First-principles data

Calculations on orthorhombic ordered Mg$_{1.5}$Zn$_{0.5}$Pt [Cmmm, #65] with DFT (r2SCAN) yield an absorptive part of the interband relative permittivity at 0.5 eV of 70, an absorptive part of the interband relative permittivity at 0.75 eV of 76, an absorptive part of the interband relative permittivity at 1 eV of 48, an absorptive part of the interband relative permittivity at 1.25 eV of 30, an absorptive part of the interband relative permittivity at 1.5 eV of 23 and an absorptive part of the interband relative permittivity at 2 eV of 11.
Calculations on tetragonal HfRu$_{2}$Si [P4/mmm, #123] with DFT (r2SCAN) yield an absorptive part of the interband relative permittivity at 3 eV of 15 and an absorptive part of the interband relative permittivity at 5 eV of 18.
With DFT (r2SCAN), we obtain for tetragonal BaCaLa$_{2}$Ni [P4/mmm, #123] an absorptive part of the interband relative permittivity at 3 eV of 7.6 and an absorptive part of the interband relative permittivity at 5 eV of 2.4.
With r2SCAN+rVV10, we obtain for tetragonal As$_{2}$SeZr [P4mm, #99] an absorptive part of the interband relative permittivity at 0.5 eV of 151, an absorptive part of the interband relative permittivity at 0.75 eV of 27, an absorptive part of the interband relative permittivity at 1 eV of 12, an absorptive part of the interband relative permittivity at 1.25 eV of 8.5, an absorptive part of the interband relative permittivity at 1.5 eV of 11 and an absorptive part of the interband relative permittivity at 2 eV of 12.
Calculations on tetragonal MoSnV$_{4}$ [P4/mmm, #123] with DFT (r2SCAN) yield an absorptive part of the interband relative permittivity at 3 eV of 21 and an absorptive part of the interband relative permittivity at 5 eV of 12.
Calculations on orthorhombic In$_{2}$Mg$_{2}$Rh [Ibam, #72] with DFT (r2SCAN) yield an absorptive part of the interband relative permittivity at 0.5 eV of 88, an absorptive part of the interband relative permittivity at 0.75 eV of 71, an absorptive part of the interband relative permittivity at 1 eV of 53, an absorptive part of the interband relative permittivity at 1.25 eV of 29, an absorptive part of the interband relative permittivity at 1.5 eV of 21 and an absorptive part of the interband relative permittivity at 2 eV of 17.
With DFT (r2SCAN), we obtain for tetragonal Ag$_{4}$SbSn [P4mm, #99] an absorptive part of the interband relative permittivity at 0.5 eV of 60, an absorptive part of the interband relative permittivity at 0.75 eV of 44, an absorptive part of the interband relative permittivity at 1 eV of 38, an absorptive part of the interband relative permittivity at 1.25 eV of 32, an absorptive part of the interband relative permittivity at 1.5 eV of 21 and an absorptive part of the interband relative permittivity at 2 eV of 17.
Calculations on Y4SiAsS2 [P2/m] with DFT (r2SCAN) yield an absorptive part of the interband relative permittivity at 3 eV of 7.7 and an absorptive part of the interband relative permittivity at 5 eV of 6.9.